| formula | symmetry | theory | formation energy [eV per atom] |
|---|---|---|---|
| YbCrSb | P4/nmm | r2SCAN+rVV10 | -0.69 |
| TiTaFe<sub>4</sub>Ge<sub>2</sub> | P4/mmm | r2SCAN | -0.18 |